scandium cobalt silicide (Sc3Co2Si3) [Cmcm] by r2SCAN meta-GGA → density 4.50 g/cm^3, decomposition energy (negative if stable) 5 meV atom⁻¹, cohesive energy of the solid 5.23 eV atom⁻¹, density of states at the Fermi level 0.39 per eV per atom